Calculated properties

With r2SCAN, we obtain for Mn₆GeSi (P4/mmm, #123) a crystallographic density Dx of 7.19 g/cc, a ΔE vs. competing phases of 0 meV/atom, a cohesive energy of the solid of 3.71 eV atom⁻¹ and a Fermi-level density of states of 0.43 per eV per atom.
With r2SCAN, we obtain for BaAg3F6 (Cmmm) a crystallographic density Dx of 5.26 g/cc, a ΔE vs. competing phases of 57 meV/atom and a cohesive energy of the solid of 3.64 eV atom⁻¹.
Calculations on protactinium dioxide (Fm3̄m, #225) with r2SCAN yield a crystallographic density Dx of 10.87 g/cc, a ΔE vs. competing phases of -100 meV/atom, a cohesive energy of the solid of 7.85 eV atom⁻¹ and a Fermi-level density of states of 0.65 per eV per atom. In experiments on it, the density is 10.45 g/cm³ (fluorite).
Calculations on NiLaSb (F4̄3m, #216) with r2SCAN yield a crystallographic density Dx of 7.37 g/cc, a ΔE vs. competing phases of 88 meV/atom and a cohesive energy of the solid of 4.64 eV atom⁻¹.
With r2SCAN, we obtain for TiSe (Pnma) a crystallographic density Dx of 5.99 g/cc, a ΔE vs. competing phases of 13 meV/atom, a cohesive energy of the solid of 4.87 eV atom⁻¹ and a Fermi-level density of states of 0.25 per eV per atom.
With r2SCAN, we obtain for Ca2AgGe2 (C2/m) a crystallographic density Dx of 4.83 g/cc, a ΔE vs. competing phases of 9 meV/atom, a cohesive energy of the solid of 3.57 eV atom⁻¹ and a Fermi-level density of states of 0.32 per eV per atom.
With r2SCAN, we obtain for Ruddlesden-Popper Ba2ZrO4 (I4/mmm) a crystallographic density Dx of 6.02 g/cc, a ΔE vs. competing phases of -9 meV/atom and a cohesive energy of the solid of 6.38 eV atom⁻¹.
Calculations on Al₃NiZr₂ (R3̄m, #166) with PBEsol yield a crystallographic density Dx of 5.48 g/cc, a ΔE vs. competing phases of 18 meV/atom and a Fermi-level density of states of 1.02 per eV per atom.
With r2SCAN, we obtain for anti-bixbyite beryllium nitride a crystallographic density Dx of 2.74 g/cc, a ΔE vs. competing phases of -1212 meV/atom and a cohesive energy of the solid of 5.41 eV atom⁻¹. As measured, it has a density of 2.71 g/cm³ (printed as specific gravity).
With r²SCAN+U, we obtain for Co₂As₂O₅ (P1̄, #2) a crystallographic density Dx of 4.76 g/cc.
With r²SCAN+rVV10, we obtain for Ag₂BaSiTe₄ (I222, #23) a crystallographic density Dx of 5.88 g/cc, a ΔE vs. competing phases of 13 meV/atom and a cohesive energy of the solid of 3.54 eV atom⁻¹.
Calculations on stannite-type ZnCu₂SiTe₄ with r2SCAN yield a crystallographic density Dx of 5.71 g/cc, a ΔE vs. competing phases of 12 meV/atom and a cohesive energy of the solid of 3.10 eV atom⁻¹. In experiments on it, the density is 5.77 g/cm³ (stannite, 300 K, X-ray).